DFT results

| formula | space group | case | theory | remark | result |
|---|---|---|---|---|---|
| hydroxylated β-Ga2O3(010) at a terminal OH coverage of 5.8 nm⁻² and a bridging OH coverage of 5.8 nm⁻² | - | surface O atom (bonded to 2 Ga, and to Zn of the adsorbate; 2.0 Å below the adsorbate-free surface's top heavy atom) beside the adsorbed product of the step O-ZnEt* + H2O → O-Zn(OH)* + C2H6 (earlier: ZnEt2 binds at O-H and loses Et as C2H6), coverage 0.73 per nm² | r2SCAN on r2SCAN+rVV10 geometries | the product may have lower forms | atoms-in-molecules (AIM) charge on O in the ground state -1.30 e; QTAIM charge of O in the presence of the core hole, including the hole's charge -0.77 e |
| amorphous SiO2 surface at a coverage of 4.1 F atoms per nm² | - | surface O atom (bonded to 2 Si, and to Hf of the adsorbate; 0.5 Å below the adsorbate-free surface's top heavy atom) beside intact adsorbed Hf(NEtMe)4, coverage 0.69 per nm² | r2SCAN on r2SCAN+rVV10 geometries | one small patch, and a learned potential made the glass; the surface is metastable, as it has a lower form | atoms-in-molecules (AIM) charge on O in the ground state -1.59 e; QTAIM charge of O in the presence of the core hole, including the hole's charge -0.93 e |
| clean monoclinic ZrO2(-111) surface | - | surface O atom (bonded to 2 Zr, and to W of the adsorbate; 0.2 Å above the adsorbate-free surface's top heavy atom) beside reacted WCl6 (split into Cl5W (on O and Zr) and Cl (on Zr)), coverage 0.75 per nm² | r2SCAN on r2SCAN+rVV10 geometries | other products may be lower; less sure, as electrons probably drifted into a level that the hole pulls down | QTAIM charge of O in the presence of the core hole, including the hole's charge -0.71 e |
| (0001)-oriented wurtzite-phase ZnO, surface-hydroxylated to 5.6 bridging OH groups/nm² | - | surface O atom (bonded to H and Zn, and to Hf of the adsorbate; donating an H bond to O; 0.5 Å above the adsorbate-free surface's top heavy atom; one of 2 alike) beside intact adsorbed HfCp(NMe2)3, coverage 0.92 per nm² | r2SCAN on r2SCAN+rVV10 geometries | the slab has an unscreened polarization field; partly dissociated, with a bond stretched by over 18%; a bond of the surface opens | atoms-in-molecules (AIM) charge on O in the ground state -1.35 e; QTAIM charge of O in the presence of the core hole, including the hole's charge -1.03 e |
| amorphous HfO2 with 6.7 OH groups/nm² | - | surface O atom (bonded to 2 H and Hf; donating an H bond to O; 1.1 Å below the adsorbate-free surface's top heavy atom) beside reacted SiH3Cl (split into SiH3 (on O) and Cl (on Hf)), coverage 0.84 per nm² | r2SCAN on r2SCAN+rVV10 geometries | one small patch, and a learned potential made the glass; other products may be lower | atoms-in-molecules (AIM) charge on O in the ground state -1.31 e; QTAIM charge of O in the presence of the core hole, including the hole's charge -0.78 e |
| bare diamond(100), with symmetric dimers (2×1) | - | O atom (bonded to H and C; donating an H bond to O) of intact adsorbed acetylacetone (enol), coverage 0.99 per nm² | r2SCAN on r2SCAN+rVV10 geometries | at best metastable, as a reacted form is lower | atoms-in-molecules (AIM) charge on O in the ground state -1.23 e; QTAIM charge of O in the presence of the core hole, including the hole's charge -0.92 e; Bader electron gain ΔN of the adsorbate in response to core ionization (overestimates the transferred charge) 0.40 |
| gallium(III) phosphide (GaP) | - | hydrogen–oxygen defect pair (H(i)–O(P)), charge +2, atom: O with 1 H at 0.98 Å and 2 Ga at 2.06 Å, part of the defect | r2SCAN | - | QTAIM atomic charge of O in the ground state -1.21 e |
| uncovered (0001) face of titanium | - | O atom (in O2Ru; bonded to Ru, and to 3 Ti of the surface; one of 2 alike) of reacted RuO4 (split into ORu (on Ti) and 3 × O (on Ti)), coverage 0.84 per nm² | r2SCAN on r2SCAN+rVV10 geometries | other products may be lower | atoms-in-molecules (AIM) charge on O in the ground state -1.24 e; QTAIM charge of O in the presence of the core hole, including the hole's charge -0.81 e; Bader electron gain ΔN of the adsorbate in response to core ionization (overestimates the transferred charge) 0.66 |
| bare (111) slab of bixbyite-phase Y2O3 | - | surface O atom (bonded to H and 3 Y; 0.2 Å above the adsorbate-free surface's top heavy atom) beside reacted EtOH (split into C2H5O (on Y) and H (on O)), coverage 0.52 per nm² | r2SCAN on r2SCAN+rVV10 geometries | other products may be lower | atoms-in-molecules (AIM) charge on O in the ground state -1.42 e; QTAIM charge of O in the presence of the core hole, including the hole's charge -0.85 e |
| ceria (CeO2) | Fm-3m | Sc on Ce's site next to a vacancy of O, charge +1, atom: O with 1 Sc at 2.25 Å and 3 Ce at 2.26 to 2.50 Å, 2.3 Å from the defect | r2SCAN | - | QTAIM atomic charge of O in the ground state -1.25 e; Bader charge difference Δq of O (defective minus pristine crystal) -0.06 e |
| La2O3(0001) (hexagonal, hydroxylated, 10.0 OH/nm²) | - | surface O atom (bonded to 2 H and 2 La; donating 2 H bonds to O; 0.3 Å above the adsorbate-free surface's top heavy atom) beside reacted acetic acid (split into C2H3O2 (on La) and H (on O)), coverage 0.83 per nm² | r2SCAN on r2SCAN+rVV10 geometries | one of several forms of this termination; the surface is metastable, as it has a lower form; other products may be lower | atoms-in-molecules (AIM) charge on O in the ground state -1.38 e |
| bixbyite In2O3 | Ia-3 | C on O's site next to W on In's site, charge +1, on the In site with 6 O at 2.13 to 2.23 Å, atom: O with 1 W at 1.94 Å and 3 In at 2.26 to 2.39 Å, 1.9 Å from the defect | r2SCAN | - | QTAIM atomic charge of O in the ground state -1.23 e; Bader charge difference Δq of O (defective minus pristine crystal) 0.06 e |
| hydroxylated α-Al2O3(0001) surface with 15.3 bridging OH groups per nm² | - | surface O atom (bonded to H and 2 Al, and to Zn of the adsorbate; 0.1 Å above the adsorbate-free surface's top heavy atom) beside the adsorbed product of the step O-H* + O-ZnEt* → (O)2Zn* + C2H6 (earlier: ZnEt2 binds at O-H and loses Et as C2H6), coverage 0.73 per nm² | r2SCAN on r2SCAN+rVV10 geometries | the product may have lower forms | atoms-in-molecules (AIM) charge on O in the ground state -1.44 e; QTAIM charge of O in the presence of the core hole, including the hole's charge -0.89 e |
| AlN(10-10), with one OH on each top Al and one H on each top N | - | surface O atom (bonded to Al, and to W of the adsorbate; level with the adsorbate-free surface's top heavy atom) beside intact adsorbed WF6, coverage 1.08 per nm² | r2SCAN on r2SCAN+rVV10 geometries | the surface is metastable, as it has a lower form; partly dissociated, with a bond stretched by over 18%; at best metastable, as a reacted form is lower; a bond of the surface opens | atoms-in-molecules (AIM) charge on O in the ground state -1.18 e; QTAIM charge of O in the presence of the core hole, including the hole's charge -0.74 e |
| added oxygen atom in amorphous Ru80P20 | - | in one cell, at the highest saddle of the easiest endless path, with nearby atoms Ru 1.98, Ru 1.98, Ru 1.98, Ru 2.02, Ru 2.41 Å away | r2SCAN | a learned potential made the glass | QTAIM charge on O -0.98 e; approximate volume change per added O atom 8.0 Å^3; largest shift in a host atom's position (one ruthenium atom) 0.91 Å |
| Ge(100)-(2×1), with one OH and one H on each dimer, and every OH on the same side of the row | - | surface O atom (bonded to Ge, and to Al of the adsorbate; level with the adsorbate-free surface's top heavy atom) beside the adsorbed product of the step O-H* + AlMe2(OiPr) → O-AlMe(OiPr)* + CH4, coverage 0.78 per nm² | r2SCAN on r2SCAN+rVV10 geometries | the product may have lower forms | atoms-in-molecules (AIM) charge on O in the ground state -1.39 e; QTAIM charge of O in the presence of the core hole, including the hole's charge -0.83 e |
| tetragonal strontium titanium oxide | I4/mcm, tetragonal | nickel substituting for titanium, charge 0, atom: O with 1 Ni at 1.91 Å, 1 Ti at 1.97 Å and 4 Sr at 2.67 to 2.77 Å, 1.9 Å from the defect | r2SCAN | - | QTAIM atomic charge of O in the ground state -1.20 e; Bader charge difference Δq of O (defective minus pristine crystal) 0.11 e |
| clean TiN(100) surface | - | O atom (bonded to W, and to Ti of the surface) of intact adsorbed WOCl4, coverage 0.86 per nm² | r2SCAN on r2SCAN+rVV10 geometries | - | atoms-in-molecules (AIM) charge on O in the ground state -0.99 e; QTAIM charge of O in the presence of the core hole, including the hole's charge -0.70 e; Bader electron gain ΔN of the adsorbate in response to core ionization (overestimates the transferred charge) 0.90 |
| uncovered (110) face of molybdenum | - | O atom (bonded to C and Ti, and to Mo of the surface; one of 2 alike) of intact adsorbed Ti(OiPr)4, coverage 0.65 per nm² | r2SCAN on r2SCAN+rVV10 geometries | - | atoms-in-molecules (AIM) charge on O in the ground state -1.21 e; QTAIM charge of O in the presence of the core hole, including the hole's charge -0.76 e; Bader electron gain ΔN of the adsorbate in response to core ionization (overestimates the transferred charge) 0.61; range of initial-state O 1s core-level shifts among like atoms (max − min) 0.25 eV |
| added oxygen atom in amorphous W39Si23N38 | - | in one cell, at the most stable site, with nearby atoms Si 1.69, Si 1.70, W 2.31 Å away | r2SCAN | a most stable site has a host atom moved to another place, and a lower one may have been missed; a learned potential made the glass | QTAIM charge on O -1.61 e; approximate volume change per added O atom 11.4 Å^3; largest shift in a host atom's position (one nitrogen atom) 2.64 Å |
| rhombohedral LaAlO3 | R-3c | Ca on La's site next to Si on Al's site, charge 0 | r2SCAN | - | q_Bader(O) for one atom 1.5 Å from the defect center -1.58 e; q_Bader(O) for one atom 1.6 Å from the defect center -1.57 e; q_Bader(O) for one atom 1.8 Å from the defect center -1.57 e; O Bader charge averaged over 2 atoms located 3.0 Å from the center of the defect -1.57 e; O Bader charge averaged over 3 atoms located 3.1 Å from the center of the defect -1.57 e; O Bader charge averaged over 3 atoms located 3.2 Å from the center of the defect -1.57 e |
| HZO (HfZrO4) | Pc, monoclinic | vacancy–tantalum defect pair (Va(O)–Ta(Hf)), polar orthorhombic phase, Hf and Zr in alternate (001) planes, charge +1, on the O site with 2 Hf at 2.13 to 2.25 Å and 2 Zr at 2.13 to 2.26 Å | r2SCAN | - | q_Bader(O) for one atom 2.9 Å from the defect center -1.30 e; q_Bader(O) for one atom 3.0 Å from the defect center -1.32 e; q_Bader(O) for one atom 3.1 Å from the defect center -1.32 e; O Bader charge averaged over 2 atoms located 3.2 Å from the center of the defect -1.35 e; q_Bader(O) for one atom 3.5 Å from the defect center -1.34 e; q_Bader(O) for one atom 4.3 Å from the defect center -1.31 e |
| hafnium orthosilicate (HfSiO4) | I4_1/amd, tetragonal | vacancy–lanthanum defect pair (Va(O)–La(Hf)), charge -1 | r2SCAN | the vacancy's electrons may be shared out unevenly | q_Bader(O) for one atom 2.3 Å from the defect center -1.50 e; q_Bader(Si) for one atom 2.4 Å from the defect center 1.87 e; O Bader charge averaged over 2 atoms located 2.5 Å from the center of the defect -1.50 e; O Bader charge averaged over 2 atoms located 2.6 Å from the center of the defect -1.49 e; q_Bader(Hf) for one atom 2.9 Å from the defect center 2.63 e; q_Bader(Si) for one atom 3.0 Å from the defect center 3.19 e |
| rutile germanium oxide | - | antimony–fluorine defect pair (Sb(Ge)–F(O)), charge 0, atom: O with 2 Ge at 1.82 to 1.86 Å and 1 Sb at 2.05 Å, 2.1 Å from the defect | r2SCAN | - | QTAIM atomic charge of O in the ground state -1.32 e; Bader charge difference Δq of O (defective minus pristine crystal) -0.03 e |